DFT results

At the r²SCAN+rVV10 level, LiPbGdSe3 (C2/m, no. 12) shows a net spin moment of 0.00 Bohr magnetons per atom.

According to r²SCAN+rVV10, Na3Ac3US8 (R-3m, no. 166) has a net spin moment of 0.13 Bohr magnetons per atom.

According to r2SCAN meta-GGA, AmAgZnP2 (P3m1, no. 156) has a net spin moment of 1.21 Bohr magnetons per atom.

At the r2SCAN meta-GGA level, Ti5Ir4Pd (P4/mmm, no. 123) shows a net spin moment of 0.00 Bohr magnetons per atom.